compound & system & theory & remark & result \\
\hline
a-In–Ga–Zn–O with cation ratio In:Ga:Zn = 2:1:2 & In atom (neighbours O at 2.09, 2.12, 2.13, 2.18, 2.18 and 2.26 Å; nearest metal Ga at 2.89 Å; 6.94 Å from the defect) at an O vacancy holding one H (charge 0; as H on metal; the missing O was bonded to 2 In and 2 Zn; nearest metals Zn at 1.9 Å, In at 2.1 Å, In at 2.3 Å, Zn at 2.4 Å and Ga at 2.7 Å) & LAK on r2SCAN geometries & a learned potential made the glass; it may ionize in a larger cell; this form is never the stable one in HSE06 & s-projected atomic spin population (PAW sphere) 0.002 electrons; l = 1 projected spin population in the atom's PAW augmentation sphere 0.000 electrons; d-projected spin population within the atomic PAW sphere 0.000 electrons \\
a-In-Zn-O (cation ratio In:Zn = 1:3) & O atom (neighbours Zn at 1.96 Å (which has 4 O), Zn at 1.97 Å (4 O), Zn at 2.02 Å (5 O), Zn at 2.07 Å (5 O); 2.79 Å from the defect) at interstitial H (charge 0; as H on metal; nearest metals Zn at 1.7 Å, Zn at 1.8 Å, Zn at 2.5 Å, Zn at 2.8 Å and Zn at 2.8 Å) & LAK on r2SCAN geometries & a learned potential made the glass; the structure isn't a minimum in HSE06; this form is never the stable one in HSE06 & s-projected atomic spin population (PAW sphere) 0.002 electrons; l = 1 projected spin population in the atom's PAW augmentation sphere 0.067 electrons \\
a-In–Ga–Zn–O with cation ratio In:Ga:Zn = 3:1:1 & In atom (neighbours O at 2.06, 2.11, 2.14, 2.16 and 2.20 Å; nearest metal In at 3.20 Å; 4.74 Å from the defect) at an O vacancy (charge +1; the missing O was bonded to 3 In and 1 Ga; nearest metals In at 1.9 Å, Ga at 2.0 Å, In at 2.7 Å, In at 2.7 Å and In at 3.6 Å) & DFT (r2SCAN) & a learned potential made the glass; this form is never the stable one in HSE06 & s-projected atomic spin population (PAW sphere) 0.003 electrons; l = 1 projected spin population in the atom's PAW augmentation sphere 0.001 electrons; d-projected spin population within the atomic PAW sphere 0.001 electrons \\
amorphous In-Ga-Zn oxide (In:Ga:Zn = 1:1:2) & Ga atom (neighbours O at 1.78, 1.83, 1.86 and 1.90 Å; nearest metal Ga at 2.78 Å; 2.56 Å from the defect) at interstitial H (charge 0; as H on metal; nearest metals Zn at 1.7 Å, Zn at 2.0 Å, Ga at 2.6 Å, Ga at 3.3 Å and In at 3.3 Å) & HSE06 on r2SCAN geometries & a learned potential made the glass; the structure isn't a minimum in HSE06; this form is never the stable one in HSE06 & s-projected atomic spin population (PAW sphere) -0.003 electrons; l = 1 projected spin population in the atom's PAW augmentation sphere -0.004 electrons; d-projected spin population within the atomic PAW sphere 0.000 electrons \\
amorphous InGaZnO$_{4}$ with a low mass density of 5.24 g cm⁻³ & Ga atom (neighbours O at 1.82, 1.86 and 1.94 Å; nearest metal Zn at 2.83 Å; 1.87 Å from the defect) with the most spin in its sphere at an O vacancy (charge +1; the missing O was bonded to 1 Ga and 2 Zn; nearest metals Ga at 1.9 Å, Zn at 2.3 Å, Zn at 2.3 Å, Zn at 3.1 Å and In at 3.7 Å) & LAK on r2SCAN geometries & a learned potential made the glass; this form is never the stable one in HSE06 & s-projected atomic spin population (PAW sphere) 0.144 electrons; l = 1 projected spin population in the atom's PAW augmentation sphere 0.111 electrons; d-projected spin population within the atomic PAW sphere 0.002 electrons \\
amorphous In-Ga-Zn oxide (In:Ga:Zn = 10:1:1) & O atom (neighbours Ga at 1.81 Å (which has 3 O), In at 2.11 Å (6 O), In at 2.15 Å (6 O); 3.21 Å from the defect) at an O vacancy (charge +1; the missing O was bonded to 2 In and 1 Ga; nearest metals Ga at 2.0 Å, In at 2.3 Å, In at 2.7 Å, Zn at 3.6 Å and Ga at 3.8 Å) & LAK on r2SCAN geometries & a learned potential made the glass; this form is never the stable one in HSE06 & s-projected atomic spin population (PAW sphere) 0.007 electrons; l = 1 projected spin population in the atom's PAW augmentation sphere 0.066 electrons \\
a-In-Ga-O (cation ratio In:Ga = 1:2) & In atom (neighbours O at 2.06, 2.10, 2.11, 2.17 and 2.30 Å; nearest metal Ga at 2.92 Å; 4.73 Å from the defect) at an O vacancy (charge +1; the missing O was bonded to 2 In and 1 Ga; nearest metals Ga at 1.9 Å, In at 2.1 Å, In at 2.4 Å, Ga at 3.0 Å and Ga at 3.4 Å) & DFT (r2SCAN) & a learned potential made the glass; this form is never the stable one in HSE06 & s-projected atomic spin population (PAW sphere) 0.004 electrons; l = 1 projected spin population in the atom's PAW augmentation sphere 0.003 electrons; d-projected spin population within the atomic PAW sphere 0.001 electrons \\
a-In–Ga–Zn–O with cation ratio In:Ga:Zn = 1:4:1 & Ga atom (neighbours O at 1.83, 1.83, 1.84 and 1.87 Å; nearest metal Ga at 3.00 Å; 4.42 Å from the defect) at an O vacancy (charge +1; the missing O was bonded to 1 In and 2 Ga; nearest metals In at 1.2 Å, Ga at 2.6 Å, Ga at 3.1 Å, Ga at 3.3 Å and Zn at 3.4 Å) & HSE06 on r2SCAN geometries & a learned potential made the glass; this form is never the stable one in HSE06 & s-projected atomic spin population (PAW sphere) 0.001 electrons; l = 1 projected spin population in the atom's PAW augmentation sphere 0.001 electrons; d-projected spin population within the atomic PAW sphere 0.000 electrons \\
a-Ga-Zn-O (cation ratio Ga:Zn = 1:5) & Zn atom (neighbours O at 1.92, 2.04, 2.05 and 2.07 Å; nearest metal Zn at 2.84 Å; 3.98 Å from the defect) at an O vacancy (charge +1; the missing O was bonded to 1 Ga and 2 Zn; nearest metals Zn at 1.7 Å, Zn at 1.8 Å, Ga at 2.5 Å, Zn at 2.7 Å and Zn at 2.8 Å) & LAK on r2SCAN geometries & a learned potential made the glass; this form is never the stable one in HSE06 & s-projected atomic spin population (PAW sphere) 0.002 electrons; l = 1 projected spin population in the atom's PAW augmentation sphere 0.000 electrons; d-projected spin population within the atomic PAW sphere 0.002 electrons \\
a-In–Ga–Zn–O with cation ratio In:Ga:Zn = 2:1:1 & O atom (neighbours Ga at 2.04 Å (which has 5 O), In at 2.16 Å (4 O), In at 2.17 Å (7 O), In at 2.32 Å (6 O); 2.62 Å from the defect) at an O vacancy (charge +1; the missing O was bonded to 3 In and 1 Zn; nearest metals In at 1.9 Å, Zn at 2.2 Å, In at 2.3 Å, In at 2.4 Å and Ga at 3.3 Å) & LAK on r2SCAN geometries & a learned potential made the glass; this form is never the stable one in HSE06 & s-projected atomic spin population (PAW sphere) 0.009 electrons; l = 1 projected spin population in the atom's PAW augmentation sphere 0.094 electrons \\
non-crystalline Ga$_{2}$O$_{3}$ & O atom (neighbours Ga at 1.85 Å (which has 4 O), Ga at 1.88 Å (5 O), Ga at 1.93 Å (3 O); 3.13 Å from the defect) at an O vacancy holding one H (charge 0; as H on metal; the missing O was bonded to 3 Ga; nearest metals Ga at 1.8 Å, Ga at 2.2 Å, Ga at 2.2 Å, Ga at 3.0 Å and Ga at 3.2 Å) & DFT (r2SCAN) & a learned potential made the glass; this form is never the stable one in HSE06 & s-projected atomic spin population (PAW sphere) 0.010 electrons; l = 1 projected spin population in the atom's PAW augmentation sphere 0.064 electrons \\
a-In–Ga–Zn–O with cation ratio In:Ga:Zn = 2:3:1 & O atom (neighbours Zn at 1.87 Å (which has 3 O), In at 2.15 Å (5 O), In at 2.20 Å (6 O); 2.97 Å from the defect) at an O vacancy holding one H (charge 0; as H on metal; the missing O was bonded to 2 Ga and 1 Zn; nearest metals Zn at 2.1 Å, In at 2.1 Å, In at 2.5 Å, Ga at 3.2 Å and Ga at 3.6 Å) & DFT (r2SCAN) & a learned potential made the glass; this form is never the stable one in HSE06 & s-projected atomic spin population (PAW sphere) 0.010 electrons; l = 1 projected spin population in the atom's PAW augmentation sphere 0.092 electrons \\
a-In-Zn-O (cation ratio In:Zn = 1:1) & In atom (neighbours O at 2.10, 2.16, 2.17, 2.20, 2.25 and 2.39 Å; nearest metal In at 3.01 Å; 2.65 Å from the defect) at interstitial H (charge 0; as H on metal; nearest metals Zn at 1.7 Å, In at 2.2 Å, Zn at 2.3 Å, In at 2.6 Å and Zn at 2.9 Å) & DFT (r2SCAN) & a learned potential made the glass; the structure isn't a minimum in HSE06; this form is never the stable one in HSE06 & s-projected atomic spin population (PAW sphere) -0.003 electrons; l = 1 projected spin population in the atom's PAW augmentation sphere -0.003 electrons; d-projected spin population within the atomic PAW sphere 0.000 electrons \\
amorphous In-Ga oxide (In:Ga = 2:1) & H atom (neighbours In at 2.12 Å (which has 6 O); nearest O at 1.87 and 2.76 Å) with the most spin in its sphere at interstitial H (charge 0; as H on metal; nearest metals In at 2.1 Å, Ga at 2.7 Å, In at 2.8 Å, In at 3.2 Å and Ga at 3.2 Å) & LAK on r2SCAN geometries & a learned potential made the glass; the structure isn't a minimum in HSE06; this form is never the stable one in HSE06 & s-projected atomic spin population (PAW sphere) 0.259 electrons \\
amorphous In-Zn oxide (In:Zn = 1:2) & Zn atom (neighbours O at 1.90, 1.92 and 1.96 Å; nearest metal In at 2.86 Å; 3.41 Å from the defect) at an O vacancy holding one H (charge 0; as H on metal; the missing O was bonded to 4 Zn; nearest metals Zn at 1.7 Å, Zn at 1.8 Å, Zn at 2.3 Å, Zn at 3.2 Å and Zn at 3.4 Å) & HSE06 on r2SCAN geometries & a learned potential made the glass; this form is never the stable one in HSE06 & s-projected atomic spin population (PAW sphere) -0.004 electrons; l = 1 projected spin population in the atom's PAW augmentation sphere 0.000 electrons; d-projected spin population within the atomic PAW sphere 0.015 electrons \\
a-Ga-Zn-O (cation ratio Ga:Zn = 2:1) & Ga atom (neighbours O at 1.86, 1.89 and 1.93 Å; nearest metal Zn at 2.80 Å; 1.69 Å from the defect) with the most spin in its sphere at an O vacancy (charge +1; the missing O was bonded to 3 Ga; nearest metals Ga at 1.7 Å, Ga at 2.4 Å, Zn at 3.3 Å, Zn at 3.4 Å and Ga at 3.5 Å) & LAK on r2SCAN geometries & a learned potential made the glass; this form is never the stable one in HSE06 & s-projected atomic spin population (PAW sphere) 0.165 electrons; l = 1 projected spin population in the atom's PAW augmentation sphere 0.114 electrons; d-projected spin population within the atomic PAW sphere 0.001 electrons \\
a-In-Ga-O (cation ratio In:Ga = 1:5) & In atom (neighbours O at 2.07, 2.10, 2.14 and 2.18 Å; nearest metal Ga at 2.90 Å; 3.94 Å from the defect) with the most spin in its sphere at an O vacancy holding one H (charge 0; as H on metal; the missing O was bonded to 1 In and 2 Ga; nearest metals Ga at 1.8 Å, In at 2.1 Å, Ga at 2.7 Å, Ga at 3.5 Å and Ga at 3.6 Å) & LAK on r2SCAN geometries & a learned potential made the glass; it may ionize in a larger cell; this form is never the stable one in HSE06 & s-projected atomic spin population (PAW sphere) 0.166 electrons; l = 1 projected spin population in the atom's PAW augmentation sphere 0.058 electrons; d-projected spin population within the atomic PAW sphere 0.000 electrons \\
a-Ga-Zn-O (cation ratio Ga:Zn = 5:1) & Ga atom (neighbours O at 1.89, 1.91, 1.92, 1.93 and 2.13 Å; nearest metal Zn at 2.78 Å; 4.65 Å from the defect) at an O vacancy (charge +1; the missing O was bonded to 3 Ga; nearest metals Ga at 1.8 Å, Ga at 2.0 Å, Ga at 2.3 Å, Ga at 3.2 Å and Ga at 3.7 Å) & LAK on r2SCAN geometries & a learned potential made the glass; this form is never the stable one in HSE06 & s-projected atomic spin population (PAW sphere) 0.003 electrons; l = 1 projected spin population in the atom's PAW augmentation sphere 0.003 electrons; d-projected spin population within the atomic PAW sphere 0.001 electrons \\
a-Ga-Zn-O (cation ratio Ga:Zn = 1:1) & O atom (neighbours Ga at 1.83 Å (which has 3 O), Ga at 1.85 Å (4 O), Zn at 2.04 Å (4 O); 3.05 Å from the defect) at an O vacancy holding one H (charge 0; as H on metal; the missing O was bonded to 2 Ga and 1 Zn; nearest metals Ga at 1.8 Å, Ga at 2.0 Å, Zn at 2.4 Å, Ga at 3.6 Å and Ga at 3.7 Å) & LAK on r2SCAN geometries & a learned potential made the glass; this form is never the stable one in HSE06 & s-projected atomic spin population (PAW sphere) 0.004 electrons; l = 1 projected spin population in the atom's PAW augmentation sphere 0.051 electrons \\
a-In–Ga–Zn–O with cation ratio In:Ga:Zn = 2:1:3 & In atom (neighbours O at 2.10, 2.13, 2.19, 2.20, 2.27 and 2.37 Å; nearest metal In at 3.06 Å; 5.25 Å from the defect) at an O vacancy (charge +1; the missing O was bonded to 2 In and 1 Zn; nearest metals In at 2.1 Å, In at 2.3 Å, Zn at 2.3 Å, In at 3.0 Å and In at 3.2 Å) & LAK on r2SCAN geometries & a learned potential made the glass; this form is never the stable one in HSE06 & s-projected atomic spin population (PAW sphere) 0.003 electrons; l = 1 projected spin population in the atom's PAW augmentation sphere 0.002 electrons; d-projected spin population within the atomic PAW sphere 0.001 electrons \\
amorphous In-Zn oxide (In:Zn = 2:1) & In atom (neighbours O at 2.02, 2.04, 2.29, 2.30 and 2.31 Å; nearest metal Zn at 3.11 Å; 5.12 Å from the defect) at an O vacancy holding one H (charge 0; as H on metal; the missing O was bonded to 3 In; nearest metals In at 1.7 Å, Zn at 2.4 Å, In at 2.5 Å, Zn at 2.5 Å and Zn at 3.2 Å) & DFT (r2SCAN) & a learned potential made the glass; the structure isn't a minimum in HSE06; it may ionize in a larger cell; this form is never the stable one in HSE06 & s-projected atomic spin population (PAW sphere) 0.001 electrons; l = 1 projected spin population in the atom's PAW augmentation sphere 0.000 electrons; d-projected spin population within the atomic PAW sphere 0.000 electrons \\
a-In–Ga–Zn–O with cation ratio In:Ga:Zn = 1:1:4 & Ga atom (neighbours O at 1.85, 1.85 and 1.87 Å; nearest metal Zn at 3.07 Å; 1.76 Å from the defect) with the most spin in its sphere at an O vacancy (charge +1; the missing O was bonded to 1 Ga and 2 Zn; nearest metals Ga at 1.8 Å, Zn at 2.0 Å, Zn at 2.3 Å, Zn at 3.1 Å and Zn at 3.1 Å) & HSE06 on r2SCAN geometries & a learned potential made the glass; this form is never the stable one in HSE06 & s-projected atomic spin population (PAW sphere) 0.107 electrons; l = 1 projected spin population in the atom's PAW augmentation sphere 0.110 electrons; d-projected spin population within the atomic PAW sphere 0.008 electrons \\
amorphous In-Ga-Zn oxide (In:Ga:Zn = 4:1:1) & O atom (neighbours Zn at 1.97 Å (which has 4 O), In at 2.16 Å (5 O), In at 2.21 Å (4 O), In at 2.29 Å (6 O); 2.87 Å from the defect) at an O vacancy (charge +1; the missing O was bonded to 3 In and 2 Zn; nearest metals In at 2.4 Å, Zn at 2.4 Å, In at 2.5 Å, Zn at 2.5 Å and In at 2.6 Å) & LAK on r2SCAN geometries & a learned potential made the glass; it may ionize in a larger cell; this form is never the stable one in HSE06 & s-projected atomic spin population (PAW sphere) 0.008 electrons; l = 1 projected spin population in the atom's PAW augmentation sphere 0.059 electrons \\
amorphous In-Ga-Zn oxide (In:Ga:Zn = 5:1:6) & Zn atom (neighbours O at 1.87, 1.91 and 2.07 Å; nearest metal Ga at 2.79 Å; 1.74 Å from the defect) at an O vacancy (charge +1; the missing O was bonded to 1 In, 1 Ga and 1 Zn; nearest metals Zn at 1.7 Å, Ga at 1.9 Å, In at 2.7 Å, Zn at 3.3 Å and Zn at 3.3 Å) & HSE06 on r2SCAN geometries & a learned potential made the glass; it may ionize in a larger cell; this form is never the stable one in HSE06 & s-projected atomic spin population (PAW sphere) 0.031 electrons; l = 1 projected spin population in the atom's PAW augmentation sphere 0.044 electrons; d-projected spin population within the atomic PAW sphere 0.014 electrons \\
a-In–Ga–Zn–O with cation ratio In:Ga:Zn = 1:3:6 & O atom (neighbours Ga at 1.82 Å (which has 3 O), Zn at 1.89 Å (4 O), Zn at 1.91 Å (4 O); 2.72 Å from the defect) at an O vacancy (charge +1; the missing O was bonded to 1 Ga and 3 Zn; nearest metals Ga at 1.8 Å, Zn at 1.9 Å, Zn at 2.3 Å, Zn at 2.7 Å and Zn at 3.0 Å) & DFT (r2SCAN) & a learned potential made the glass; this form is never the stable one in HSE06 & s-projected atomic spin population (PAW sphere) 0.005 electrons; l = 1 projected spin population in the atom's PAW augmentation sphere 0.065 electrons \\
a-In–Ga–Zn–O with cation ratio In:Ga:Zn = 1:3:2 & O atom (neighbours Ga at 1.84 Å (which has 3 O), Ga at 2.04 Å (4 O), Zn at 2.11 Å (5 O), In at 2.34 Å (5 O); 2.87 Å from the defect) at an O vacancy (charge +1; the missing O was bonded to 2 Ga and 1 Zn; nearest metals Ga at 1.8 Å, Ga at 1.8 Å, Zn at 2.1 Å, Ga at 2.9 Å and Zn at 3.5 Å) & LAK on r2SCAN geometries & a learned potential made the glass; this form is never the stable one in HSE06 & s-projected atomic spin population (PAW sphere) 0.004 electrons; l = 1 projected spin population in the atom's PAW augmentation sphere 0.062 electrons \\
a-In–Ga–Zn–O with cation ratio In:Ga:Zn = 1:2:1 & In atom (neighbours O at 2.06, 2.14, 2.15, 2.18, 2.27 and 2.43 Å; nearest metal Zn at 3.11 Å; 4.31 Å from the defect) at an O vacancy (charge +1; the missing O was bonded to 3 Ga; nearest metals Ga at 1.7 Å, Ga at 2.7 Å, Ga at 3.2 Å, Zn at 3.3 Å and Zn at 3.4 Å) & HSE06 on r2SCAN geometries & a learned potential made the glass; this form is never the stable one in HSE06 & s-projected atomic spin population (PAW sphere) 0.002 electrons; l = 1 projected spin population in the atom's PAW augmentation sphere 0.000 electrons; d-projected spin population within the atomic PAW sphere 0.000 electrons \\